Q: What does r²SCAN+rVV10 give for (La, Ta):HfO<sub>2</sub>, antipolar orthorhombic Pbca, La/(all cations) = 6.25%, Ta/(all cations) = 6.25% (in-plane cell vectors of the polar phase's (001) plane scaled by +2% biaxial strain, own orientation of lowest energy, one special quasi-random Hf<sub>28</sub>La<sub>2</sub>Ta<sub>2</sub>O<sub>64</sub> cell)?
A: The average AIM (Bader) charge of La is 2.15 e, the average AIM (Bader) charge of Hf is 2.73 e, the average AIM (Bader) charge of Ta is 3.04 e and the average AIM (Bader) charge of O is -1.36 e.

Task: estimate the r²SCAN+rVV10 result for polar orthorhombic (Pca21) Hf0.5Zr0.5O2 with La on 12.5% of the cation sites and compensating vacancies on 3.12% of the O sites (clamped to the polar phase's (111) plane at +2% biaxial strain, in its own lowest orientation, one quasi-random Hf14Zr14La4O62 cell) (remark: the best-oriented polar phase is strongly distorted).
Answer: average AIM (Bader) charge of La 2.16 e, average AIM (Bader) charge of Hf 2.73 e, average AIM (Bader) charge of Zr 2.67 e and average AIM (Bader) charge of O -1.36 e